Computed values

We ran LAK on r2SCAN geometries on an O atom (bonded to 3 In and 1 Ga; 2.82 Å from the defect) at an O vacancy (charge 0; the missing O was bonded to 3 In and 1 Zn; nearest metals Zn at 1.7 Å, In at 1.8 Å, In at 2.6 Å, In at 3.1 Å and In at 3.3 Å) in amorphous InGaZnO4 (cooled at 3 K/ps) (remark: such values missed their lab check; a learned potential made the glass) and found that its ¹⁷O quadrupolar coupling constant C_Q is -3.51 MHz.

We ran r2SCAN ΔSCF on r2SCAN+rVV10 geometries on an I atom (bonded to Hf) of intact adsorbed HfI4 on clean α-Al2O3(0001) slab (coverage 0.73 per nm²) (remark: its lab check passed, but had no case like this; at best metastable, as a reacted form is lower) and found that its iodine 3d5/2 ionisation energy referred to the adsorbate-free surface's vacuum level after calibration against a single measured line is 623.85 eV.

When the reaction C5H7O2* + NH3 → Hacac + NH2* at a full inhibitor layer of acetylacetone (enol) (bound by Hacac → C5H7O2* + ½ H2; 2.5 per nm²) on bare Ru(0001) (1.57 nm² cell) is calculated with r2SCAN+rVV10 (remark: this method missed its lab check on layers' densities and losses; a higher saddle may lie on the way), the ETS − EIS, with the adsorbed state as initial state (IS) is 1.49 eV and the ΔETS (vs. separated reactants) is 0.66 eV.

We ran HSE06-D3(BJ)//r2SCAN+rVV10 on the etch step (*O)Si(CH3)3 + HBr(g) → (*O)SiBr(CH3)2 + CH4(g) (HBr replacing CH3) on α-cristobalite SiO2(101) with 2.4 -OSi(CH3)3 nm⁻² and 2.4 OH nm⁻² (1.63 nm² cell) (remark: r2SCAN+rVV10 missed its lab check on barriers) and found that its forward activation barrier starting from the adsorbed reactant is 1.39 eV, its apparent activation barrier relative to the separated reactants is 1.02 eV, its reverse activation energy from the adsorbed products is 2.36 eV and its largest cumulative energy rise from any state to a later one on the reaction and desorption pathway is 1.39 eV.

We ran B3LYP-D4/C-PCM on the intermediate in the aqueous cleavage of the Zn-O bond of Zn(OH)(H2O)2-OIn(OH)2(H2O) (a cluster model of an oxide of In, Ga, Zn or Sn, such as IGZO or ITO) by F⁻ (3 further explicit waters, etchant at 1 mol/L, a path on which the metal first binds the new group; at this point: with the bond whole and a new group other than water on the metal) and found that its Zn–O(leaving group) distance is 2.001 Å, its new-bond length d(Zn–F) is 1.921 Å and its ∠(new ligand–central atom–leaving group) is 109 °.

We ran optB88-vdW//rev-vdW-DF2 on atomic H adsorbed on Si-terminated CoSi2(111) precovered with 1.3 Co(Cp) per nm² (1.49 nm² cell) (remark: the same calculation in rev-vdW-DF2 missed its lab check on clean surfaces) and found that its ΔEf (vs. H2(g)) is -0.24 eV.

We ran scalar-relativistic r2SCAN on an isolated pair of neutral Si and Ba atoms (lowest electronic state found, the interaction energy over the bare nuclei's repulsion) (remark: not checked against measurements) and found that its screening function of the repulsive pair potential at 0.6 Å is 0.0445, its screening function of the repulsive pair potential at 0.7 Å is 0.0314, its screening function of the repulsive pair potential at 0.8 Å is 0.0227, its screening function of the repulsive pair potential at 0.9 Å is 0.0171, its screening function of the repulsive pair potential at 1 Å is 0.0133 and its screening function of the repulsive pair potential at 1.1 Å is 0.0104.

When a freestanding anatase (I41/amd) TiO2 (101) slab with 4 cation layers (2×1 cell, with 2 H2O taken up on each face per 39 Å² cell) is calculated with one-shot HSE06 on r2SCAN+rVV10 orbitals and geometries (remark: the same calculation in r2SCAN+rVV10 missed its lab check), the specific surface energy (mean of both faces, relative to the crystal and free H2O at 0 K) is 0.0 J/m2 and the integral adsorption energy per H2O, starting from the uncovered film (negative for exothermic uptake) is -0.677 eV.

We ran rev-vdW-DF2 on Al(N(CH3)2)3Br adsorbed on the Al-terminated γ-TiAl(110) surface and found that its minimum Al(ads)-Al(surf) bond distance is 3.10 Å, its shortest N–Al bond length between adsorbate and surface is 2.06 Å, its intramolecular Al–Br bond length of the adsorbed species is 2.36 Å, its longest aluminum-nitrogen bond length in the adsorbate is 2.01 Å and its longest carbon-nitrogen bond length in the adsorbate is 1.50 Å.

When gaseous Co(MeCp)(CO)2 (name: dicarbonyl(methylcyclopentadienyl)cobalt) is calculated with binary-encounter-Bethe (BEB) theory on Hartree-Fock orbitals with an ωB97M-V threshold (remark: not checked against measurements; its ionization threshold is unsure; Hartree-Fock's electronic state may differ from DFT's), the k_ion (Maxwellian electrons, kBT = 2 eV) is 7.5e-16 m³/s, the k_ion (Maxwellian electrons, kBT = 3 eV) is 4.4e-15 m³/s, the k_ion (Maxwellian electrons, kBT = 5 eV) is 2.4e-14 m³/s and the k_ion (Maxwellian electrons, kBT = 10 eV) is 1.2e-13 m³/s.

When Mo(NH2)3(g) dissociating to Mo(NH2)2(g) and NH2(g) is calculated with r2SCAN-D4//ωB97X-D3(BJ) (remark: not checked against measurements), the dissociation energy at 0 K is 3.45 eV.

When the complex formed by magnesium incorporated on the indium sublattice and a vacant indium site (MgIn–VIn) in bixbyite indium sesquioxide (charge 0, spin 1, on the In site with 6 O at a mean 2.18 Å and the In site with 6 O at a mean 2.19 Å, about C1 symmetry, nucleus: O with 1 O at 1.21 Å, with the most spin) is calculated with DD-PBE0 on HSE06 geometries, the ¹⁷O A_iso is -38.5 MHz, the axial component of the ¹⁷O hyperfine tensor, (A∥ − A_iso)/2 is 44.8 MHz, the ¹⁷O CQ is -9.02 MHz and the atomic spin population (Voronoi partitioning) is 0.954 electrons.

When amorphous SiOCN with 11% H and one added La atom (mean over cells' lowest sites) is calculated with DFT (r2SCAN) (remark: not checked against measurements; the glass is a bond-switching model), the transition level ε(+3/+1) measured from the VBM is 0.86 eV.

When the second transition state in the aqueous cleavage of the Al-O bond of Al(OH)2(H2O)-OAl(OH)2(H2O) (a cluster model of Al2O3) by HO2⁻ (keeping its O-O bond) (3 further explicit waters, etchant at 1 mol/L, a path on which the metal first binds the new group; at this point: 2 H transfers) is calculated with ωB97M-V/SMD//B3LYP-D4, the Wiberg bond order between the central Al and the leaving O is 0.62, the IAO charge on the central Al atom is 1.51 e and the IAO charge on the leaving O is -1.11 e.

We ran B2GP-PLYP-D3(BJ)//ωB97X-D3(BJ) on the gas-phase dissociation Co(tmeda) → Co + tmeda (tmeda: tetramethylethylenediamine) (remark: not checked against measurements; a ground state's spin is unsure; an electronic state is unsure) and found that its dissociation energy at 0 K is 0.65 eV.

When the gas-phase ion-pair dissociation e⁻ + FeCl2 → FeCl⁺ + Cl⁻ + e⁻ is calculated with r2SCAN-D4//ωB97X-D3(BJ) (remark: not checked against measurements), the 0 K thermochemical limit for the reaction is 9.14 eV.

We ran hybrid DFT (HSE06) on wz-ZnO:Li,Ga with 4.17% Li and 4.17% Ga as percentages of all cation sites (stress-free, one quasi-random Zn44Li2Ga2O48 cell) (remark: not checked against measurements) and found that its thickness coupling coefficient kt² is 7.3 %.

When the reaction ScCp3(g) + 3 Al(C2H5)3(g) → Al3Sc(s) + 3 CpH(g) + 9 C2H4(g) + 3 H2(g) is calculated with optB88-vdW//rev-vdW-DF2 (remark: this method missed its lab check, putting depositions too far uphill), the electronic reaction energy ΔEr is 9.72 eV, the reaction free energy ΔG(T = 200 °C, pi = 1 bar for each gas) is 1.59 eV, the reaction free energy ΔG(T = 300 °C, pi = 1 bar for each gas) is 0.13 eV and the reaction free energy ΔG(T = 400 °C, pi = 1 bar for each gas) is -1.31 eV.

When the vapor-phase elimination of atomic Cl from RuCl4 to give RuCl3 is calculated with r2SCAN-D4//ωB97X-D3(BJ) (remark: not checked against measurements; a ground state's spin is unsure), the dissociation energy at 0 K is 2.61 eV.

We ran rev-vdW-DF2 on Ti(CH3)2Cp adsorbed on Si/Ti-terminated C54-TiSi2(131) (axes a < b < c) (remark: this method missed its lab check) and found that its formation energy relative to Ti(s), CH4(g) and H2(g) is 3.50 eV.

We ran r2SCAN+rVV10 on a single Ru adatom on Co(0001) with Ag in a quarter of its top layer (remark: this method missed its lab check on metal adatoms; the added element's arrangement is assumed) and found that its adatom adsorption energy, E_ads = E(slab+atom) − E(slab) − E(atom) is -5.364 eV.

We ran B2GP-PLYP-D3(BJ)//ωB97X-D3(BJ) on the reaction GaF(g) + e⁻ → Ga⁺(g) + F⁻(g) + e⁻ (remark: not checked against measurements) and found that its 0 K thermochemical limit for the reaction is 8.57 eV.

We ran ωB97M-V/SMD//B3LYP-D4 on the aqueous cleavage of the Si-C bond of Si(OH)3-CH2SiH3 (a cluster model of SiC or SiCO) by acid hydrolysis with H3O⁺ (no further explicit waters, etchant at 1 mol/L, direct path with no adduct) (remark: this method missed its lab check; with so few waters the separated reactants lie too high, so the etchant seems too reactive) and found that its Eel(reactant complex) − Eel(separated reactants) is -42.3 kJ mol⁻¹, its electronic energy of the first transition state relative to the separated reactants (H transfer) is 88.9 kJ/mol, its electronic energy of the intermediate relative to the separated reactants (with the bond whole) is 55.2 kJ/mol, its electronic energy of the second transition state relative to the separated reactants (Si-O forms and Si-C breaks) is 60.9 kJ/mol and its electronic energy of the product complex relative to the isolated reactants is -65.1 kJ mol⁻¹.

We ran ωB97M-V/C-PCM//B3LYP-D4 with no outer waters on ligand exchange between [VO2(OH)2]⁻ and C2H4O2 yielding [VO2(C2H3O2)(OH)]⁻ and H2O in aqueous solution (ligand, in any protonation state: acetate) (remark: not checked against measurements, and ωB97M-V/SMD's mean absolute error on binding constants is 8.1 log units) and found that its log10 equilibrium constant (25 °C) is 0.6.